First-principles data

Task: estimate the RPBE//rev-vdW-DF2 result for the surface reaction Ir(CH3)F5(ads) + H(ads) → IrF5(ads) + CH4(ads) on Al/Ir-terminated IrAl(110) (remark: only an estimate, as no saddle converged).
Answer: reaction barrier referenced to the separately adsorbed reactants 1.01 eV